Calculated properties

crystal & space group & case & method & remark & result \\
\hline
monoclinic S$_2$SeTe$_3$Zn$_6$ & Cm, no. 8 & - & PET-OMat-S (machine-learned potential) & - & ΔE$_f$ -0.6 eV per atom \\
(11-20)-oriented rhombohedral CGeSi$_8$ surface & R3m, no. 160 & t$_{film}$ = 3.7 Å & HSE06 & - & valence band maximum below the vacuum level 5.5 eV \\
Sb2SSe2 & R-3m & - & rev-vdW-DF2 & - & Voigt–Reuss–Hill shear modulus 24.28 GPa; Hill-averaged Young's modulus 60.20 GPa; C$_{11}$ 93.84 GPa; C$_{12}$ 25.20 GPa; C$_{13}$ 22.91 GPa; C$_{33}$ 42.55 GPa \\
HfPtSi & Pnma & Ge substituting for Si, 1 in 8 & r2SCAN & - & unit cell dimension a 6.579 Å; unit cell dimension b 3.892 Å; lattice parameter c 7.546 Å; avg. dopant–NN distance (9 neighbors) 2.690 Å; lattice volume change on a per-atom basis 0.645 % \\
Fe5Sn & P-3m1 & - & SOGGA & doubtful: it includes the strain energy of another functional's geometry & ΔE$_f$ 0.0 eV per atom \\
(110)-oriented tetragonal CoY$_2$Zn surface & P4/mmm, no. 123 & t$_{film}$ = 7.2 Å & r2SCAN & doubtful & electron work function 3.4 eV \\
orthorhombic PtTa & Pmma, no. 51 & Zn$_{\mathrm{Pt}}$, substitution level 1/16 & HSEsol & - & density of states N(E) averaged over approximately E$_F$ ± 0.4 eV 0.580 states/eV per atom \\
tetragonal O$_6$PtSr$_2$Ti & I4/m, no. 87 & Ga$_{\mathrm{Pt}}$, substitution level 1/4 & HISS & doubtful & total magnetization of the cell 1 μB \\
monoclinic AgNi$_3$Pt$_2$Rh$_3$ & Cm, no. 8 & - & PBEsol & - & magnetic moment per atom 0.4 μB per atom \\
cubic Ba$_2$LiO$_6$Ru & Fm-3m, no. 225 & - & BLYP & - & density of states N(E) averaged over approximately E$_F$ ± 0.4 eV 0.563 states/eV per atom; maximum atom-resolved spin moment 0.002 μB \\
TiIrO4 & Pmn21 & (010) surface, 9.1 Å film & PBEsol & - & electron work function 6.0 eV \\
trigonal Ir$_2$Sn$_2$Zn & P-3m1, no. 164 & - & PBEsol & - & mean atomic volume 18 A^3/atom \\
Na2ThAs2 & P-3m1 & - & r2SCAN & - & mean atomic volume 26 A^3/atom \\
(100)-oriented tetragonal AgAuPdY surface & I-4m2, no. 119 & t$_{film}$ = 6.2 Å & r2SCAN+SOC & - & density of states N(E) averaged over approximately E$_F$ ± 0.2 eV 0.710 states/eV per atom \\
SrCuO2 & Cmcm & La substituting for Sr, 1 in 8 & N12 & doubtful: it includes the strain energy of another functional's geometry & substitution energy -1.9 eV \\
hexagonal AsBa & P-62m, no. 189 & - & r2SCAN & - & calculated density 4.849 g cm⁻³; average distance from each atom to its closest neighbor 2.931 Å; unit cell dimension a 8.751 Å; lattice parameter c 6.576 Å; average distance from Ba to its 6 nearest neighbors 3.376 Å \\
(010)-oriented orthorhombic HfSiTi surface & Pnma, no. 62 & t$_{film}$ = 7.3 Å & HSE06 & doubtful: it includes the strain energy of another functional's geometry & specific surface energy 2.4 J m-2 \\
AlMg$_3$Y$_3$Zn$_2$ & - & (10-10)-cut slab, thickness ≈ 13 Å, indices referred to the ordered cell, La substituted for the outermost Y & optB88-vdW & - & density of states N(E) averaged over approximately E$_F$ ± 0.2 eV 0.604 states/eV per atom \\
As1 Bi1 Cl2 Te2 & Cm, monoclinic & - & HSE06+D3 & - & average distance from As to its 6 nearest neighbors 2.871 Å; average distance from Bi to its 6 nearest neighbors 2.935 Å \\
(100)-oriented tetragonal AuPd$_8$ surface & I4/mmm, no. 139 & t$_{film}$ = 8.3 Å & HSE06 & - & electron work function 4.6 eV \\
hexagonal Hf$_2$N$_2$Se & P6$_3$/mmc, no. 194 & - & PBEsol & - & electron effective mass m* 0.42 m0 \\
monoclinic ordered Sc$_{0.2}$In$_{0.8}$N & Cm, no. 8 & - & r2SCAN+rVV10 & - & theoretical widest DOS gap near the Fermi level E$_F$ 0.772 eV; theoretical energy separation between the highest filled and lowest empty states 0.772 eV \\
(100)-oriented tetragonal Ag$_2$AuIn surface & I4/mmm, no. 139 & t$_{film}$ = 8.2 Å & HSE06 & - & electron work function 4.4 eV \\
(001)-oriented tetragonal In$_2$Zr surface & I4$_1$/amd, no. 141 & t$_{film}$ = 20.3 Å & PBEsol & - & density of states N(E) averaged over approximately E$_F$ ± 0.2 eV 0.389 states/eV per atom \\
monoclinic AsBa$_4$Se$_2$ & P2$_1$/m, no. 11 & - & r2SCAN & - & unit cell dimension a 4.645 Å; unit cell dimension b 15.45 Å; lattice parameter c 8.006 Å \\
CaAg5F8 & I-4 & O substituting for F (2-fold site), 1 in 16 & PBEsol & - & substitution energy 1.7 eV \\
EuZnSbF & P4/nmm & (101) surface, 7.7 Å film & PBEsol & - & magnetic moment per atom 1.7 μB per atom \\
(110)-oriented tetragonal AgGd$_2$Zn surface & P4/mmm, no. 123 & t$_{film}$ = 10.1 Å & HSE06 & - & magnetic moment per atom 3.8 μB per atom \\
rhombohedral Ba$_2$Ga$_6$PdPt & R-3m, no. 166 & V$_{\mathrm{Pd}}^{0}$, vs. pure elements, 40 atoms/cell & PET-OMAD-S (machine-learned potential) & - & ΔE$_f$ 1.5 eV \\
monoclinic Hf$_2$N$_3$Sc$_2$ & C2/m, no. 12 & - & r2SCAN+SOC & doubtful: it includes the strain energy of another functional's geometry & ΔE$_f$ -1.8 eV per atom \\
MoCS & Cmc21 & (010) surface, 5.0 Å film & PBEsol & - & density of states N(E) averaged over approximately E$_F$ ± 0.2 eV 0.307 states/eV per atom \\
rhombohedral Ba$_2$LaO$_6$Ta & R-3, no. 148 & Cd$_{\mathrm{La}}$, substitution level 1/4 & r2SCAN & - & maximum atom-resolved spin moment 0.079 μB \\